Calculated properties

* dissociation of adsorbed cyclo[CH(O)CHCHCHCH] into cyclo[CCHCH(O)CHCH]* and H* on Ru(10-11): optB88-vdW//rev-vdW-DF2 (remark: the same calculation in rev-vdW-DF2 missed its lab check) ETS − EIS, with the adsorbed reactant as initial state 0.72 eV
* H-transfer step from adsorbed SiH2F to the Mo(321) surface, SiH2F* → SiHF* + H*: optB88-vdW//rev-vdW-DF2 (remark: the same calculation in rev-vdW-DF2 missed its lab check) ETS − EIS, with the adsorbed reactant as initial state 0.09 eV
* cyclo[CCCHCHCH](a) → CHCHCHCC(a) step on a NiSi(111) slab with mixed Ni–Si termination: r²SCAN+rVV10//rev-vdW-DF2 (remark: the same calculation in rev-vdW-DF2 missed its lab check; the surface itself rearranges) ETS − EIS, with the adsorbed reactant as initial state 2.22 eV
* the reaction CNH* → CN* + H* on Al-terminated γ-TiAl(110): optB88-vdW//rev-vdW-DF2 (remark: the same calculation in rev-vdW-DF2 missed its lab check) ETS − EIS, with the adsorbed reactant as initial state 1.00 eV
* SiBrI2_ad → SiBrI_ad + I_ad on TiSi2(021) (C49 phase, Si termination, axes b > c > a): RPBE//rev-vdW-DF2 (remark: the surface itself rearranges; an adsorbate has partly split; further bonds break past the saddle) ETS − EIS, with the adsorbed reactant as initial state 0.10 eV
* the reaction SiHCl* → SiCl* + H* on Si-terminated TiSi(210) (axes b < c < a): optB88-vdW//rev-vdW-DF2 (remark: the same calculation in rev-vdW-DF2 missed its lab check) ETS − EIS, with the adsorbed reactant as initial state 0.74 eV
* the reaction (CH3)2NNH2* → CH3N(CH3)NH* + H* on Hf/N-terminated HfN(100): optB88-vdW//rev-vdW-DF2 (remark: the same calculation in rev-vdW-DF2 missed its lab check; the program warned about an electronic state; the barrier may be too low, as DFT didn't follow the whole path) ETS − EIS, with the adsorbed reactant as initial state 0.65 eV, apparent activation barrier, referenced to the gas-phase reactant -0.89 eV
* splitting of surface-bound NH into adsorbed hydrogen and nitrogen atoms on Co(0001): RPBE//rev-vdW-DF2 ETS − EIS, with the adsorbed reactant as initial state 1.30 eV
* scission of CH2N* into CH2* and N* on the (100) face of the δ phase of Ni2Si terminated by Ni (axes b < a < c): optB88-vdW//rev-vdW-DF2 (remark: the same calculation in rev-vdW-DF2 missed its lab check) ETS − EIS, with the adsorbed reactant as initial state 1.41 eV
* the reaction Ir(hfac)(CO)* → Ir(CO)* + hfac* on Ir(111), hfac: hexafluoroacetylacetonate: r²SCAN+rVV10//rev-vdW-DF2 (remark: the same calculation in rev-vdW-DF2 missed its lab check; DFT didn't follow the whole path) ETS − EIS, with the adsorbed reactant as initial state 0.67 eV
* breakdown of Ti(NH3)F already adsorbed on N/Ti-terminated TiN(100) into TiF* and NH3*: optB88-vdW//rev-vdW-DF2 (remark: the same calculation in rev-vdW-DF2 missed its lab check) ETS − EIS, with the adsorbed reactant as initial state 0.58 eV
* the reaction CNC(CH3)NC* → CNC(CH2)NC* + H* on Rh(111): optB88-vdW//rev-vdW-DF2 (remark: the same calculation in rev-vdW-DF2 missed its lab check) ETS − EIS, with the adsorbed reactant as initial state 1.58 eV